DFT results

compound & system & functional & remark & result \\
\hline
(2×1)-reconstructed Si(100) with each dimer capped by one OH and one H (OH groups all on the same side of the row) & tricarbonyl(2,3-dimethylbutadiene)ruthenium adsorbed, supercell area of 1.18 nm² & transition-state theory on HSE06-D3(BJ)//r2SCAN+rVV10 & not checked against measurements & Arrhenius activation energy of molecular desorption (250 °C) 0.62 eV; log10 of the rate constant of molecular desorption in s⁻¹ (150 °C) 10.7; log10 of the rate constant of molecular desorption in s⁻¹ (250 °C) 12.1; log10 of the rate constant of molecular desorption in s⁻¹ (350 °C) 13.1 \\
a-HfO$_2$ (6.7 OH/nm²) & reaction O-H* + Hf(NMe2)4 → O-Hf(NMe2)3* + HNMe2 (Hf(NMe2)4 = tetrakis(dimethylamido)hafnium) at a full inhibitor layer of (3-aminopropyl)triethoxysilane (bound by APTES + H* → SiC7H18NO2* + C2H6O; 1.7 per nm²), less one molecule per cell,, supercell area of 1.19 nm² & optB88-vdW//r2SCAN+rVV10 & not checked against measurements; one patch of a glass that a learned potential made; the reference layer relaxed to a lower form & transition-state energy (relative to the separated reactants) -1.30 eV; activation barrier (from the adsorbed state) 0.33 eV; shift of the transition-state energy by the inhibitor (inhibited less uninhibited surface, each at its best site) 0.72 eV; reaction energy (from the separated reactants to the adsorbed products) -2.22 eV; reaction energy (from the separated reactants to the separated products) -1.61 eV \\
β-Si$_3$N$_4$(0001) slab with surface densities of 6.0 nm⁻² for Cl and 6.0 nm⁻² for NH & reaction N-H* + RuCp2 → N-Ru(C5H5)* + CpH (RuCp2 = bis(cyclopentadienyl)ruthenium), in-plane cell area 1.50 nm², pressure of the gas 10 Pa & transition-state theory on HSE06-D3(BJ)//r2SCAN+rVV10 & r2SCAN+rVV10 missed its lab check on sticking probabilities; a higher saddle may lie on the way & log10 of the net rate per site in s⁻¹, ignoring competing reactions (150 °C) -52.6; log10 of the net rate per site in s⁻¹, ignoring competing reactions (250 °C) -42.5; log10 of the net rate per site in s⁻¹, ignoring competing reactions (350 °C) -35.6; log10 of the net rate per site in s⁻¹, ignoring competing reactions (450 °C) -30.5 \\
Si0.5Ge0.5(100)-(2×1), with one H on each dimer atom & reaction Si-H* + B2H6 → Si-B2H5* + H2, 1.22 nm² cell & HSE06-D3(BJ)//r2SCAN+rVV10 & r2SCAN+rVV10 missed its lab check on barriers; an approximate top, which may be no true saddle; one random arrangement of the alloy & activation barrier (from the adsorbed state) 1.61 eV; transition-state energy (relative to the separated reactants) 1.33 eV \\
TiN(100) (clean surface) & full inhibitor layer of (dimethylamino)dimethyl(octyl)silane (bound by SiMe2(nOct)(NMe2) → SiC12H28N* + ½ H2), in-plane cell area 1.78 nm², areal density of 1.1 molecules/nm² & optB88-vdW//r2SCAN+rVV10 & r2SCAN+rVV10 missed its lab check on layers' densities and losses; this layer may not form & mean reaction energy per molecule -1.40 eV \\
pristine W(110) & reaction SiH3(NSi2H6) → SiH2(NSi2H6)* + H* at a full inhibitor layer of aniline (bound by aniline → C6H6N* + ½ H2; 2.7 per nm²), less one molecule per cell,, supercell area of 1.48 nm² & r2SCAN+rVV10 & not checked against measurements; from a constrained structure, not a true saddle & transition-state energy (relative to the separated reactants) -4.11 eV; shift of the transition-state energy by the inhibitor (inhibited less uninhibited surface, each at its best site) 2.80 eV \\
NH$_2$/OH/NH-terminated amorphous Si$_2$N$_2$O (1.7, 3.4 and 3.4 groups/nm², respectively) & reaction N-H* + Hf(OtBu)4 → N-Hf(OtBu)3* + tBuOH (Hf(OtBu)4 = tetrakis(tert-butoxo)hafnium), supercell area of 1.18 nm² & HSE06-D3(BJ)//r2SCAN+rVV10 & r2SCAN+rVV10 missed its lab check on barriers; a lower, reacted state exists; crowded by its periodic images; its edge-sharing tetrahedra may be unusually reactive; one patch of a glass that a learned potential made; the slab has a lower form & activation barrier (from the adsorbed state) 0.67 eV \\
bare Cu(111) & bis(cyclopentadienyl)dimethylhafnium adsorbed on a full inhibitor layer of butanethiol (bound by BuSH → C4H9S* + ½ H2; 6.1 per nm²), less one molecule per cell,, 1.48 nm² cell & transition-state theory on optB88-vdW//r2SCAN+rVV10 & not checked against measurements; with estimated vibrations & Arrhenius activation energy of molecular desorption (250 °C) 0.69 eV; log10 of the rate constant of molecular desorption in s⁻¹ (150 °C) 9.6; log10 of the rate constant of molecular desorption in s⁻¹ (250 °C) 11.2; log10 of the rate constant of molecular desorption in s⁻¹ (350 °C) 12.2 \\
pristine Ru(0001) & reaction Ru(tmm)(CO)3 → Ru(tmm)(CO)2* + CO* (Ru(tmm)(CO)3 = tricarbonyl(trimethylenemethane)ruthenium) at a full inhibitor layer of p-toluidine (bound by toluidine → C7H8N* + ½ H2; 1.9 per nm²), in-plane cell area 1.57 nm², pressure of the gas 10 Pa & transition-state theory on rev-vdW-DF2//r2SCAN+rVV10 & not checked against measurements; from a constrained structure, not a true saddle; the inhibitors move aside, over an unknown barrier; the top may be a constrained point on the way into the layer; with estimated vibrations & log10 of the net rate per site in s⁻¹, ignoring competing reactions (150 °C) -12.1; log10 of the net rate per site in s⁻¹, ignoring competing reactions (250 °C) -10.1; log10 of the net rate per site in s⁻¹, ignoring competing reactions (350 °C) -8.7 \\
pristine Mo(110) & MoF6 adsorbed on a full inhibitor layer of aniline (bound by aniline → C6H6N* + ½ H2; 2.6 per nm²), in-plane cell area 1.54 nm², pressure of the gas 10 Pa & transition-state theory on optB88-vdW//r2SCAN+rVV10 & not checked against measurements; each molecule is taken to wait as the bound ion; the adsorbed precursor is ionized, so this holds only at about one per cell; with estimated vibrations & log10 of the equilibrium fractional coverage by the intact molecule, ignoring reactions (400 °C) 0.0 \\
amorphous SiO2 with 4.1 OH per nm² & Co(CO)3(NO) adsorbed on a full inhibitor layer of (dimethylamino)trimethylsilane (bound by SiMe3(NMe2) + H* → SiC3H9* + C2H7N; 2.8 per nm²), less one molecule per cell,, 1.45 nm² cell, gas at 10 Pa & transition-state theory on rev-vdW-DF2//r2SCAN+rVV10 & not checked against measurements; one patch of a glass that a learned potential made; the slab has a lower form; with estimated vibrations & log10 of the equilibrium fractional coverage by the intact molecule, ignoring reactions (250 °C) -9.3 \\
hydroxylated monoclinic ZrO2(-111), with 4.5 bridging OH per nm², carrying the product of O-H* + MoO2(acac)2 → O-MoO2(acac)* + Hacac & reaction MoO2(acac)* + H2 → (MoO2(acac)·H2)* (with its H-H bond parted), 1.33 nm² cell, gas at 10 Pa & transition-state theory on optB88-vdW//r2SCAN+rVV10 & not checked against measurements; a lower path may exist; with estimated vibrations & log10 of the rate constant of the reaction from the adsorbed state in s⁻¹ (250 °C) -6.9 \\
adsorbate-free (111) surface of CoSi$_2$ whose outermost trilayer is Si-Co-Si & reaction aniline → C6H6N* + H* (by C-H scission), in-plane cell area 1.10 nm², pressure of the gas 10 Pa & transition-state theory on rev-vdW-DF2//r2SCAN+rVV10 & this method missed its lab check on sticking probabilities; assumes that the H is carried off & log10 of the net rate per site in s⁻¹, ignoring competing reactions (150 °C) 0.6; log10 of the net rate per site in s⁻¹, ignoring competing reactions (250 °C) 0.1; log10 of the net rate per site in s⁻¹, ignoring competing reactions (350 °C) -0.1; log10 of the net rate per site in s⁻¹, ignoring competing reactions (450 °C) -0.3 \\
w-CoO(0001) with a bridging OH density of 5.7 × 10¹⁴ cm⁻² (Co native oxide model) & reaction C3H9OSi* + H* → C3H10OSi at a full inhibitor layer of (dimethylamino)trimethylsilane (bound by SiMe3(NMe2) + H* → SiC3H9* + C2H7N; 2.8 per nm²), supercell area of 1.40 nm² & r2SCAN+rVV10 & this method missed its lab check on layers' densities and losses & reaction energy (to the adsorbed products) 1.34 eV; reaction energy (to the separated products) 2.57 eV; desorption energy of the gaseous product 1.24 eV \\
amorphous Al$_2$O$_3$ surface with 7.2 F atoms per nm² & reaction F* + HfCl4 → Cl* + HfFCl3, in-plane cell area 1.11 nm², pressure of the gas 10 Pa & transition-state theory on HSE06-D3(BJ)//r2SCAN+rVV10 & r2SCAN+rVV10 missed its lab check on sticking probabilities; a higher saddle may lie on the way; a lower path may exist; includes a rearrangement of the surface; one patch of a glass that a learned potential made; other bonds change too; the product can fall back, so it assumes a further step that takes 1 s; the saddle may be that of another motion; the slab has a lower form & log10 of the net rate per site in s⁻¹, ignoring competing reactions (150 °C) 0.8; log10 of the net rate per site in s⁻¹, ignoring competing reactions (450 °C) 3.9 \\
pristine Co(0001) & reaction MoCl5 → MoCl5* (between the inhibitors) at a full inhibitor layer of ethanol (bound by EtOH → C2H5O* + ½ H2; 5.4 per nm²), supercell area of 1.47 nm² & r2SCAN+rVV10 & not checked against measurements; the inhibitors move aside, over an unknown barrier & reaction energy (from the separated reactants to the adsorbed products) -2.72 eV \\
amorphous MoO$_3$ with 4.1 OH/nm² (model of the native oxide on Mo) & reaction Ru(tmm)(CO)3 → Ru(tmm)(CO)2* + CO (Ru(tmm)(CO)3 = tricarbonyl(trimethylenemethane)ruthenium) at a full inhibitor layer of ethanol (bound by EtOH + OH* → C2H5O* + H2O; 3.4 per nm²), supercell area of 1.46 nm² & r2SCAN+rVV10 & not checked against measurements; a structure isn't fully relaxed; one patch of a glass that a learned potential made & reaction energy (from the separated reactants to the adsorbed products) 0.50 eV; reaction energy (from the separated reactants to the separated products) 0.72 eV \\
bare Rh(111) & tricarbonyl(trimethylenemethane)ruthenium adsorbed, 0.99 nm² cell & transition-state theory on rev-vdW-DF2//r2SCAN+rVV10 & this method missed its lab check on desorption; its electronic state is in doubt; r2SCAN+rVV10's magnetism here may be an artefact & Arrhenius activation energy of molecular desorption (250 °C) 2.77 eV; log10 of the rate constant of molecular desorption in s⁻¹ (150 °C) -13.7; log10 of the rate constant of molecular desorption in s⁻¹ (250 °C) -7.4; log10 of the rate constant of molecular desorption in s⁻¹ (350 °C) -3.1; log10 of the rate constant of molecular desorption in s⁻¹ (450 °C) 0.0 \\
disordered RuO$_2$ adlayer on Ru(0001) with surface OH coverage of 3.8 per nm² (model of native RuOx on Ru) & reaction C3H9Si* + H2O → C3H10OSi + H* at a full inhibitor layer of (dimethylamino)trimethylsilane (bound by SiMe3(NMe2) + H* → SiC3H9* + C2H7N; 2.5 per nm²), in-plane cell area 1.57 nm², pressure of the gas 10 Pa & transition-state theory on rev-vdW-DF2//r2SCAN+rVV10 & r2SCAN+rVV10 missed its lab check on layers' densities and losses; a higher saddle may lie on the way; a lower path may exist; its electronic state is in doubt; one patch of a glass that a learned potential made; with estimated vibrations & log10 of the rate constant of the reaction from the adsorbed state in s⁻¹ (250 °C) -4.9 \\